Simulation summary

the gas-phase silylation AlF3 + SiH2Cl2 → Al(SiHCl2)F2 + HF by transition-state theory with Eckart tunneling on PBE0-D3(BJ)//ωB97X-D3(BJ) (remark: not checked against measurements) => log10(k_∞/cm³ molecule⁻¹ s⁻¹) at 100 °C -34.8, log10(k_∞/cm³ molecule⁻¹ s⁻¹) at 200 °C -30.3, log10(k_∞/cm³ molecule⁻¹ s⁻¹) at 300 °C -27.4, log10(k_∞/cm³ molecule⁻¹ s⁻¹) at 400 °C -25.3
EtCOOH adsorbed on bare β-Mo2N(001), coverage 0.69 per nm², intact by r2SCAN+rVV10 (remark: the surface is metastable, as it has a lower form) => E_def(surface) 0.32 eV, adsorbate distortion energy 3.52 eV, interaction energy between the deformed adsorbate and the deformed surface -5.80 eV, non-local van der Waals contribution to the adsorption energy -0.49 eV
one adsorbed Ir atom on the bare (10-10) surface of GaN by HSE06+D3(BJ)//r2SCAN+rVV10 (remark: the same calculation in r2SCAN+rVV10 missed its lab check on metal adatoms) => E_ads (vs. isolated atom, negative = bound) -3.557 eV
Ni2ScAl in Fm-3m, averaged over orientations, single crystal with fully diffuse surfaces by PBEsol + a Boltzmann size-effect model (remark: not checked against measurements; its bulk resistivity comes from a calculation that missed its lab check) => film resistivity ρ at t = 5 nm, T = 295 K 23.3 μΩ-cm, film resistivity ρ at t = 10 nm, T = 295 K 17.8 μΩ-cm, film resistivity ρ at t = 20 nm, T = 295 K 15.2 μΩ-cm, film resistivity ρ at t = 50 nm, T = 295 K 13.7 μΩ-cm
amorphous silicon oxycarbide with 9% C and no H (modelled as Si42C10O64), reaction Si-C + NH3 → Si-NH2 + H-C of one molecule with one Si-C bond, at one 1.96 Å bond picked for a low product, with the attacked Si bonded to 3 O and 1 C, and the leaving C to 4 Si at angles of 105°, 106° and 127° to the bond, at the transition state by r2SCAN+rVV10 (remark: the glass is a bond-switching model; the highest of 3 saddles; a higher saddle may lie on the way) => Bader charge on the attacked Si atom 3.22 e, AIM charge on the departing carbon atom -2.57 e, Bader charge of the nitrogen from the molecule -1.56 e, Bader charge on the transferred H atom 0.46 e
low-density a-InGaZnO4 model with ρ = 5.53 g·cm⁻³, O atom (bonded to 1 Ga and 2 Zn at 1.83 to 1.91 Å), quenched, defect-free, sample ID 7 by r2SCAN with semicore states (remark: such values missed their lab check; a learned potential made the glass) => ¹⁷O quadrupolar coupling constant C_Q 5.33 MHz
dissociation of Al(N(CH3)2)Cl* into Al(N(CH3)2)* and Cl* on Al/Ni-terminated NiAl(110) by rev-vdW-DF2 (remark: this method missed its lab check) => forward activation barrier from the adsorbed reactant 1.00 eV
amorphous SiO2 surface with an OH density of 4.1 nm⁻², reaction O-H* + O-SiH2(NEt2)* → (O)2SiH2* + HNEt2 (later ligand exchange; following O-H* + SiH2(NEt2)2 → O-SiH2(NEt2)* + HNEt2; the grafted Si is bonded to one O of the surface), 1.45 nm² surface cell by ωB97M-V//r2SCAN+rVV10 (remark: not checked against measurements; may be largely strain; one patch of a glass that a learned potential made) => reaction energy with products at infinite separation 0.24 eV, ΔE_r to the adsorbed product state, prior to desorption -0.38 eV, energy required to desorb the gaseous product 0.62 eV
beta-Si3N4 in P63/m, P on Si's site, charge +1, no free-carrier scattering, averaged over directions by r2SCAN + T-matrix and Boltzmann transport (remark: this method missed its lab check on dopants that give free carriers; the defect's scattering is probably a little low; this method makes the pure crystal's conductivity far too high) => lattice thermal conductivity κ_L (300 K, 1e17 defects/cm³) 205 W/mK, phonon thermal conductivity at room temperature and a defect density of 1 × 10¹⁸ cm⁻³ 205 W/mK, lattice thermal conductivity at room temperature for a defect concentration of 1 × 10¹⁹ cm⁻³ 203 W/mK, lattice thermal conductivity (LTC) with 1 × 10^20 defects/cm^3 at room temperature 188 W/mK, phonon heat conductivity for 1 × 10²¹ defects per cubic centimeter at room temperature 129 W/mK
bare tungsten(110), reaction [CH3O3S]* + Mo(CO)6 → [CH3O3S]Mo(CO)5* + CO at a full inhibitor layer of methanesulfonic acid (bound by MeSO3H → CH3SO3* + ½ H2; 6.1 per nm²), 1.48 nm² supercell, gas pressure 10 Pa by transition-state theory on rev-vdW-DF2//r2SCAN+rVV10 (remark: not checked against measurements; with estimated vibrations) => Arrhenius activation energy of the surface reaction starting from the adsorbed state at 250 °C 1.21 eV, decadic logarithm of the rate coefficient in s⁻¹ for reaction out of the adsorbed state at 250 °C -1.7, log10(k_rev/s⁻¹) at 250 °C 8.7, log10 of the reaction probability per impingement at T = 250 °C -16.4
monoclinic HfO2 in P21/c, F on O's site next to interstitial H, charge +1, spin 1/2, on the O site with 3 Hf at a mean 2.08 Å, about C1 symmetry, nucleus: Hf with 7 O at 2.06 to 2.25 Å, 3.2 Å from the atom with the most spin by HSE (remark: hardly checked against measurements for such a metal; this charge is never the stable one; the orbital term is left out, and may be large; the isotropic part lacks core polarization) => A_iso(¹⁷⁷Hf) -18.6 MHz, axial part (A∥ − A_iso)/2 of the ¹⁷⁷Hf hyperfine tensor 5.63 MHz
one Ti atom on free-standing pristine monolayer h-BN, at 2% biaxial tension, where it lands, in a periodic sheet of 72 atoms by r2SCAN+rVV10 => ε_HOMO relative to E_vac on the atom's side -3.29 eV, absolute LUMO level on the vacuum scale, atom side -1.88 eV
bare Pt(111), surface Pt atom (bonded to 9 Pt, and to C of the adsorbate; 0.1 Å above the adsorbate-free surface's top heavy atom) beside the adsorbed product of the step RuCp2 → C10H9Ru* + H* (RuCp2 dissociates at a C-H bond of a ring), coverage 0.94 per nm² by r2SCAN ΔSCF on r2SCAN+rVV10 geometries (remark: its lab check passed, but had no case like this; the program warned about the relaxation's electronic state; the product may have lower forms) => Pt 4f7/2 XPS peak position on a Fermi-referenced binding-energy scale calibrated with one measured line 71.87 eV, Pt 4f7/2 chemical shift referenced to the substrate's own Pt 4f7/2 line 0.81 eV, Pt 4f7/2 BE shift from the substrate line (initial-state part only) 0.37 eV, relaxation contribution to the Pt 4f7/2 chemical shift with respect to the substrate peak 0.44 eV
amorphous In-Ga-Zn oxide (In:Ga:Zn = 2:2:1), O atom (bonded to 1 In, 1 Ga and 1 Zn at 1.82 to 2.20 Å), defect-free, quenched sample 1 by HSE06 on r2SCAN geometries (remark: such values missed their lab check; a learned potential made the glass) => ¹⁷O quadrupolar coupling constant C_Q -3.67 MHz
bare ruthenium(0001), reaction C5H7O2* + H2O → Hacac + OH* at a full inhibitor layer of acetylacetone (enol) (bound by Hacac → C5H7O2* + ½ H2; 2.5 per nm²), 1.57 nm² supercell, gas pressure 10 Pa by transition-state theory on r2SCAN+rVV10 (remark: this method missed its lab check on layers' densities and losses; a higher saddle may lie on the way) => Arrhenius activation energy of the surface reaction starting from the adsorbed state at 250 °C 0.72 eV, log10 of the forward prefactor in s⁻¹ at 250 °C, with the adsorbed state as the initial state 12.9, decadic logarithm of the rate coefficient in s⁻¹ for reaction out of the adsorbed state at 250 °C 6.0, log10(k_rev/s⁻¹) at 250 °C 8.7, log10 of the reaction probability per impingement at T = 250 °C -8.1
α-molybdenum disilicide by RPBE//rev-vdW-DF2 => formation energy -0.5 eV atom⁻¹ [experimental value: formation enthalpy -131.9 kJ/mol (298 K)]
aq. reaction producing SiHF2(GeH3) + GeH4 from HF + SiHF(GeH3)2, 1 M in pure H2O, no dissociation, no explicit solvent waters by DLPNO-CCSD(T)/CBS//B3LYP-D4 plus ωB97M-V/SMD solvation (remark: checked against only a few measurements; the continuum hydrates HF too weakly) => ΔG_rxn at 25 °C -120.6 kJ mol⁻¹
transition state in the aqueous cleavage of the Ge-H bond of Ge(SiH3)2(OH)-H (a cluster model of SiGe) by water, 3 further explicit waters, in pure water, direct path with no adduct; at this point: Ge-O forms, Ge-H breaks and 2 H transfers by B3LYP-D4/C-PCM => length of the Ge–H bond to the leaving group 2.192 angstrom, modulus of the imaginary frequency ω_i 1355 cm^-1, Ge···O distance for the bond being formed 1.923 angstrom, ∠(forming bond, bond to LG) 82 degrees
S-site Bi in free-standing 2H-MoS2 single layer by r2SCAN+rVV10 (remark: a lower bound, as the guest's own compounds aren't counted; not checked against measurements) => uncharged-defect formation energy (Mo-rich, μ_Bi from solid Bi) 1.21 eV, uncharged-defect formation energy (S-rich, μ_Bi from solid Bi) 2.60 eV
molybdenum (Mo) in Im-3m, cubic, Rh impurity by PBEsol on r2SCAN geometries (remark: the same calculation in r2SCAN missed its lab check on differences between solutes) => equilibrium E_a for diffusion via vacancies, from the ground-state site 3.67 eV
molecule of N2 occupying an interstice in an amorphous oxide of In and Ga in the atomic ratio 1:1, q = 0, uncoordinated N2 molecule, no metal bonded to either N by r²SCAN (remark: a learned potential made the glass) => internuclear separation of the bonded N–N pair 1.096 angstrom, highest harmonic LVM wavenumber of the defect in a rigid host 2358 cm^-1, average Bader charge of those N atoms -0.07 e
suspended 10-cation-layer-thick TiO2 membrane cut parallel to the (001) plane of anatase (I41/amd), zero adsorbate coverage by r2SCAN+rVV10 (remark: not checked against measurements) => average nearest-neighbour bond length in cation plane 1 counted inwards from the surface (mean of upper and lower faces) 1.879 angstrom, average nearest-neighbour bond length in cation plane 2 counted inwards from the surface (mean of upper and lower faces) 1.943 angstrom, average nearest-neighbour bond length in cation plane 3 counted inwards from the surface (mean of upper and lower faces) 1.945 angstrom, average nearest-neighbour bond length in cation plane 4 counted inwards from the surface (mean of upper and lower faces) 1.944 angstrom, average nearest-neighbour bond length in cation plane 5 counted inwards from the surface (mean of upper and lower faces) 1.944 angstrom
gas-phase reaction CrO2Cl2 + H2O → CrO2Cl(OH) + HCl by PBE0-D3(BJ) (remark: not checked against measurements; the barrier from the reactants' complex may be much higher) => one-step activation enthalpy at 298 K relative to the separated reactants 73.8 kJ mol⁻¹, entropy of the transition state relative to the separated reactants at 298 K and 1 bar, single step -142 J/(mol K)
bilayer of α-In2Se3-type Ga2S3 (fourfold side down) with its upper layer shifted 5/6 of the cell's long diagonal from AbBcA AbBcA stacking, sites lettered from the bottom, anions in capitals, AbBcA BcCaB is at 1/3 by r2SCAN+rVV10 (remark: not checked against measurements) => energy relative to AbBcA BcCaB stacking 39.99 meV per unit cell, interlayer distance between facing atomic planes 3.454 angstrom, electrostatic potential difference (vacuum above minus vacuum below) -3131.0 mV